Calculations on BaSrZrTiO6 (Pmm2) (-1.6% uniaxial strain along [001]) with PET-OMAD-S+D3(BJ) (machine-learned potential) yield a volume of 13 Å³/atom.
Calculations on ordered Si0.5Sn0.5 (Cm) ((001) in-plane biaxial strain of +1%) with revTPSS yield a mean in-plane stress, positive in tension of 0.520 GPa.
Calculations on rock-salt TiN (Fm-3m) with DFT-PBE yield a density of states within about 0.2 eV of the Fermi level of 0.406 states/eV per atom and a mean Fermi velocity of 7.277 10⁵ m/s.
With DFT-PBEsol, we obtain for Cr4TbLu (F-43m) an energy of formation of 0.3 eV/atom.
With SevenNet-l3i5 (machine-learned potential), we obtain for Cu2Mn2AsP (P4mm) (remark: not the ground state) a lowest optical phonon at the zone centre (negative if imaginary) of 91.78 cm⁻¹.
With PET-OMat-S (machine-learned potential), we obtain for ordered Sc0.6Al0.4N (Immm) (remark: without LO-TO splitting) a top optical phonon of 693 cm-1.
With SevenNet-l3i5 (machine-learned potential), we obtain for copper aluminum ditelluride (I-42d) (under uniaxial strain of +1.2% in the [110] direction) a lowest optical phonon at the zone centre (negative if imaginary) of 57.51 cm⁻¹.
Calculations on V2LiO4 (P21/m) (ε = -4.5% along [001], all other strain components zero) with PBE+rVV10L yield a density of states within about 0.4 eV of the Fermi level of 0.511 states/eV per atom, a spin polarisation near the Fermi level of 89.92 % and a largest spin moment on one atom of 1.382 μB.
Calculations on Sb2SeTe2 (R3m) with PBE+D3(BJ) yield a lowest optical phonon at the zone centre (negative if imaginary) of 53.74 cm⁻¹.
When unstrained RuAl2 (Fddd) is measured, the density is 6.206 g/cm³ (X-ray). Calculations on RuAl2 (I4/mmm) (+1% uniaxial strain along [100]) with DFT-PBE yield a lattice constant c of 8.444 Å, a density of 6.100 g/cm³, a mean distance to the nearest neighbour of 2.611 Å, a shortest distance from Ru to its first shell of neighbours of 2.611 Å, a longest distance from Ru to its first shell of neighbours of 3.182 Å and a mean transverse strain of -0.274 %.
Calculations on Cu4AuPd3 (Pmm2) with DFT-PBEsol yield a lattice constant a of 3.810 Å, a lattice constant b of 5.316 Å, a lattice constant c of 5.273 Å, a density of 11.98 g/cm³, a mean distance to the nearest neighbour of 2.582 Å and a shortest distance from Cu to its first shell of neighbours of 2.557 Å.
With PBE+D3(BJ), we obtain for CuAsPCl (P3m1) (using the CuSbPCl cell parameters) a lowest optical phonon at the zone centre (negative if imaginary) of 11.54 cm⁻¹.
Calculations on BiCd2Ba2AsF2 (P4mm) ((001) in-plane biaxial strain of -0.5%) with PET-MAD-S 1.6+D3(BJ) (machine-learned potential) yield a volume of 25 Å³/atom.
Calculations on GeSi7 (Pmm2) (at 4 GPa) with DFT (LDA) yield a volume of 19 Å³/atom.
In experiments on SiO2 (low quartz (α-quartz), P3121), the formation enthalpy is -910.9 kJ/mol (298 K). Calculations on β-cristobalite silica (I-42d) with DFT-PBEsol (remark: doubtful: it includes the strain energy of another functional's geometry) yield an energy of formation of -2.9 eV/atom.
With DFT-PBEsol, we obtain for TiSnSr3O7 (I4mm) a hole mass (harmonic mean over directions) of 1.394 m_e.